Simulation summary

Task: estimate the PBEsol result for a neutral V_O center (next to 2 Ir and 4 Li) in triclinic lithium iridium oxide (Li3IrO4) (space group P-1) (32 atoms per supercell).
Answer: M_tot per cell 0.000 μB and maximum spin magnetic moment on a single atom 0.797 μB

Q: What does mBEEF give for Cd substituting for Al in BaAlBO3F2 (space group P-62c) (1 in 6)?
A: The M_tot per cell is 1 μB and the maximum spin magnetic moment on a single atom is 0.188 μB.

Task: estimate the HSE06 result for a Ge_Bi center in tetragonal LaBiO2Te (space group I4mm) (site fraction 1/5) (remark: doubtful).
Answer: M_tot per cell 0.000 μB and maximum spin magnetic moment on a single atom 0.000 μB

Q: What does PBEsol give for a Ru_In center in hexagonal yttrium indium oxide (space group P63cm) (site fraction 1/6)?
A: The M_tot per cell is 3.062 μB.

Q: What does r2SCAN-L give for a Ge_B center in beta-CaB2H8 (space group P42/m) (site fraction 1/8)?
A: The M_tot per cell is 1 μB and the maximum spin magnetic moment on a single atom is 0.115 μB.

Q: What does DSH give for a neutral Mn_i center in cubic cesium manganese chloride (Cs2MnCl6) (space group Fm-3m) (36 atoms per supercell)?
A: The M_tot per cell is 19 μB and the maximum spin magnetic moment on a single atom is 4.427 μB.

Task: estimate the PBEsol result for a Mg_Na center in tetragonal sodium lithium barium hydride (NaLiBa2H6) (space group P4/mmm) (site fraction 1/4) (remark: doubtful).
Answer: M_tot per cell 0.260 μB and maximum spin magnetic moment on a single atom 0.010 μB

Task: estimate the r2SCAN+rVV10 result for a Co_Ca center in cubic calcium metasilicate perovskite (dopant: Co, 12.5%).
Answer: M_tot per cell 3 μB

Q: What does r2SCAN give for Ni substituting for Sn in L12 Pt3Sn (space group Pm-3m) (1 in 8) (remark: doubtful)?
A: The M_tot per cell is 2.462 μB.

Task: estimate the r2SCAN result for a neutral V_Rb center (7-fold site) in trigonal Rb3LuP2O8 (space group P-3m1) (42 atoms per supercell).
Answer: M_tot per cell 1 μB and maximum spin magnetic moment on a single atom 0.100 μB

Task: estimate the PBEsol result for tetragonal intermetallic Co5Ni4 (space group I4/mmm).
Answer: M_tot per cell 31.65 μB and maximum spin magnetic moment on a single atom 1.675 μB

Q: What does r2SCAN+rVV10 give for a Co_Au center in tetragonal gold thallium sulfide (AuTlS2) (space group P4/mbm) (site fraction 1/8)?
A: The M_tot per cell is 1.926 μB and the maximum spin magnetic moment on a single atom is 1.702 μB.